- diamond cubic elemental silicon, Tc in an interstitial position (Tc_i), charge -1, spin 1, about Td symmetry, nucleus: Tc with 10 Si at 2.44 to 2.72 Å, part of the defect and with the most spin: r2SCAN on HSE06 geometries (remark: not checked against measurements; sensitive to the k-mesh) quadrupole coupling eQVzz/h of ⁹⁹Tc 0.00 MHz